When Ca2Pt7ScSi3 (I-4m2) is calculated with DFT-r2SCAN, the colour CIELAB (L*) is 80, the colour CIELAB (a*) is -1, the colour CIELAB (b*) is 4 and the colour CIELAB (C*) is 4.
We ran DFT-r2SCAN on CuNi5Sc6 (Cmmm) and found that its colour CIELAB (L*) is 65, its colour CIELAB (a*) is 5, its colour CIELAB (b*) is -3 and its colour CIELAB (C*) is 6.
When Ag3Ca2Mg (P6_3/mmc) is calculated with DFT-r2SCAN, the colour CIELAB (L*) is 92, the colour CIELAB (a*) is 1, the colour CIELAB (b*) is 4 and the colour CIELAB (C*) is 4.
We ran DFT-r2SCAN on BaCa2Cu (Cmcm) and found that its colour CIELAB (L*) is 84, its colour CIELAB (a*) is -4, its colour CIELAB (b*) is 9 and its colour CIELAB (C*) is 10.
We ran DFT-r2SCAN on Ag7Al4Zn (C2/m) and found that its colour CIELAB (L*) is 85, its colour CIELAB (a*) is 0.00, its colour CIELAB (b*) is 2 and its colour CIELAB (C*) is 2.
We ran DFT-r2SCAN on AgPt2Si4 (R-3m) and found that its colour CIELAB (L*) is 76, its colour CIELAB (a*) is 0.00, its colour CIELAB (b*) is 9 and its colour CIELAB (C*) is 9.
When CaY5Se6 (C2/m) is calculated with DFT-r2SCAN, the colour CIELAB (L*) is 74, the colour CIELAB (a*) is 13, the colour CIELAB (b*) is 64 and the colour CIELAB (C*) is 65.
When PdSeTe (P3m1) is calculated with r2SCAN+rVV10, the colour CIELAB (L*) is 90, the colour CIELAB (a*) is -1, the colour CIELAB (b*) is 2 and the colour CIELAB (C*) is 2.
We ran DFT-r2SCAN on GaLaRh2Sb (P4/nmm) and found that its colour CIELAB (L*) is 75, its colour CIELAB (a*) is -2, its colour CIELAB (b*) is 2 and its colour CIELAB (C*) is 3.
When Mg4Pd2Sn3 (C2/m) is calculated with DFT-r2SCAN, the colour CIELAB (L*) is 81, the colour CIELAB (a*) is 2, the colour CIELAB (b*) is 0.00 and the colour CIELAB (C*) is 2.
We ran DFT-r2SCAN on La4PtGa12 (Im-3m) and found that its colour CIELAB (L*) is 86, its colour CIELAB (a*) is -3, its colour CIELAB (b*) is 3 and its colour CIELAB (C*) is 4.
We ran DFT-r2SCAN on La2MgPd5 (I4mm) and found that its colour CIELAB (L*) is 73, its colour CIELAB (a*) is 2, its colour CIELAB (b*) is 2 and its colour CIELAB (C*) is 3.
We ran r2SCAN+rVV10 on AuNb2Te4 (C2/m) and found that its colour CIELAB (L*) is 72, its colour CIELAB (a*) is 1, its colour CIELAB (b*) is -4 and its colour CIELAB (C*) is 4.
We ran DFT-r2SCAN on Cu3IrZr4 (R-3m) and found that its colour CIELAB (L*) is 77, its colour CIELAB (a*) is 3, its colour CIELAB (b*) is 10 and its colour CIELAB (C*) is 10.
We ran DFT-r2SCAN on Au2Zn3 (Fdd2) and found that its colour CIELAB (L*) is 89, its colour CIELAB (a*) is -1, its colour CIELAB (b*) is -2 and its colour CIELAB (C*) is 2.
When Au12Ge (Im-3) is calculated with DFT-r2SCAN, the colour CIELAB (L*) is 84, the colour CIELAB (a*) is -1, the colour CIELAB (b*) is 4 and the colour CIELAB (C*) is 4.
We ran DFT-r2SCAN on CuHfPd2 (Pmmn) and found that its colour CIELAB (L*) is 76, its colour CIELAB (a*) is -1, its colour CIELAB (b*) is 1 and its colour CIELAB (C*) is 2.
When Ga2InLaPt (P4/nmm) is calculated with DFT-r2SCAN, the colour CIELAB (L*) is 81, the colour CIELAB (a*) is 1, the colour CIELAB (b*) is 4 and the colour CIELAB (C*) is 4.
We ran DFT-r2SCAN on InLa2Sc (I4/mmm) and found that its colour CIELAB (L*) is 84, its colour CIELAB (a*) is 0.00, its colour CIELAB (b*) is 0.00 and its colour CIELAB (C*) is 1.
When Y2Pd3PtIn2 (P3m1) is calculated with DFT-r2SCAN, the colour CIELAB (L*) is 73, the colour CIELAB (a*) is 6, the colour CIELAB (b*) is 6 and the colour CIELAB (C*) is 9.
When Ca2Cu4GeSi (P-3m1) is calculated with DFT-r2SCAN, the colour CIELAB (L*) is 77, the colour CIELAB (a*) is 6, the colour CIELAB (b*) is 12 and the colour CIELAB (C*) is 13.
When B4FeSm (Pbam) is calculated with DFT-r2SCAN, the colour CIELAB (L*) is 72, the colour CIELAB (a*) is 2, the colour CIELAB (b*) is 5 and the colour CIELAB (C*) is 5.
We ran r2SCAN+rVV10 on Bi2PdRhSr (P2_1/m) and found that its colour CIELAB (L*) is 73, its colour CIELAB (a*) is 2, its colour CIELAB (b*) is 14 and its colour CIELAB (C*) is 15.
We ran DFT-r2SCAN on AuCa2Ga (P2_1/m) and found that its colour CIELAB (L*) is 85, its colour CIELAB (a*) is -2, its colour CIELAB (b*) is 12 and its colour CIELAB (C*) is 12.
When Ga2IrPtSr (P4/nmm) is calculated with DFT-r2SCAN, the colour CIELAB (L*) is 83, the colour CIELAB (a*) is -4, the colour CIELAB (b*) is 6 and the colour CIELAB (C*) is 7.
When SrAgIn11 (C2/m) is calculated with DFT-r2SCAN, the colour CIELAB (L*) is 93, the colour CIELAB (a*) is 0.00, the colour CIELAB (b*) is -1 and the colour CIELAB (C*) is 1.
When Ga4La3Rh4 (I-43m) is calculated with DFT-r2SCAN, the colour CIELAB (L*) is 75, the colour CIELAB (a*) is -3, the colour CIELAB (b*) is -1 and the colour CIELAB (C*) is 3.
When Cs2F12Hg3Y (R-3m) is calculated with DFT-r2SCAN, the colour CIELAB (L*) is 25, the colour CIELAB (a*) is -8, the colour CIELAB (b*) is 2 and the colour CIELAB (C*) is 8.
We ran DFT-r2SCAN on Pd3Rh3Ti2 (Pmmm) and found that its colour CIELAB (L*) is 85, its colour CIELAB (a*) is -2, its colour CIELAB (b*) is -1 and its colour CIELAB (C*) is 2.
We ran DFT-r2SCAN on Ge4IrNi3Sc2 (P-4m2) and found that its colour CIELAB (L*) is 76, its colour CIELAB (a*) is 2, its colour CIELAB (b*) is 1 and its colour CIELAB (C*) is 2.
When Ba2Bi3MgPd4 (P-4m2) is calculated with r2SCAN+rVV10, the colour CIELAB (L*) is 74, the colour CIELAB (a*) is 5, the colour CIELAB (b*) is 15 and the colour CIELAB (C*) is 16.
When Zr4Ru7As6 (Im-3m) is calculated with DFT-r2SCAN, the colour CIELAB (L*) is 77, the colour CIELAB (a*) is -4, the colour CIELAB (b*) is -2 and the colour CIELAB (C*) is 4.